Calculated properties

According to rVV10, tetragonal AlHg₂AgO₄ in I4̄2m (remark: doubtful: it includes the strain energy of another functional's geometry) has an enthalpy of formation of -1.13 eV per atom.

According to MACE-MPA-0 (machine-learned potential), trigonal TiZrHfBa₃O₉ in P3m1 has an enthalpy of formation of -3.37 eV per atom.

At the r2SCAN meta-GGA level, monoclinic SnCdCu₂SeSTe₂ in Cm shows an enthalpy of formation of -0.36 eV per atom.

At the DFT-LDA level, trigonal ZnPb₂Se₂Te in P3̄m1 shows an enthalpy of formation of -0.36 eV per atom.

At the DFT (PBEsol) level, Al4PAs3 in R3m shows an enthalpy of formation of -0.46 eV per atom.

According to HSE06 hybrid DFT, tetragonal RhPdSrGe₂ in I4̄m2 has an enthalpy of formation of -0.81 eV per atom.

At the SevenNet-l3i5 (machine-learned potential) level, tetragonal In₂ScYN₄ in I4̄m2 shows an enthalpy of formation of -0.75 eV per atom.

According to DFT-LDA, monoclinic Ni₂MnCa₂ in C2/m (remark: doubtful: it includes the strain energy of another functional's geometry) has an enthalpy of formation of 0.05 eV per atom.

At the DFT (PBEsol) level, monoclinic Na₃Fr₂Cl₅ in C2/m shows an enthalpy of formation of -1.86 eV per atom.

At the optB88-vdW level, Sr2AgIn3 in Cm (remark: doubtful: it includes the strain energy of another functional's geometry) shows an enthalpy of formation of -0.52 eV per atom.

According to PET-MAD-S 1.6 (machine-learned potential), W3VGeSi7 in P4mm has an enthalpy of formation of -0.28 eV per atom.

According to r2SCAN meta-GGA, orthorhombic Ga₂InSb₃ in Pmm2 has an enthalpy of formation of -0.22 eV per atom.